DFT results

r2SCAN+U predicts that LiUOsO6 (space group P-31c) has a largest site-resolved magnetic moment of 1.22 μB, a magnetisation μ0M of 0.00 T and a magnetic energy difference ΔE = E_other − EFM (lowest-energy other order) of -16.9 meV per magnetic atom. r2SCAN predicts that Cs₂Mg₄Cd₁₃ (space group R3m) has a volume per atom of 26 Å³ per atom. r2SCAN with spin-orbit coupling predicts that LiCu₂RhCl₆ (space group C2) has a valence-band-edge spin splitting calculated with r²SCAN of 27 meV, an αR (VBM, r2SCAN) of 0.12 eV Å, a uniaxial share of the spin texture around the valence band maximum, calculated with r2SCAN of 57 %, an overall single-axis fraction of the VBM spin texture (r2SCAN) of 55 % and a r2SCAN spin splitting at the conduction band minimum of 8 meV. PBE gives spinel LiTi₂S₄ a density ρ of 2.92 g/cm^3, an energy relative to competing phases of 42 meV atom⁻¹, a cohesive energy Ec of 4.86 eV/atom and an electronic DOS g(EF) of 0.53 per eV per atom. r2SCAN predicts that HfZrO (space group P3m1) has a theoretical band gap Eg of 0.0 eV. r2SCAN gives Cs₃ZnH₅ (space group I4/mcm) a theoretical lowest direct bandgap of 3.13 eV.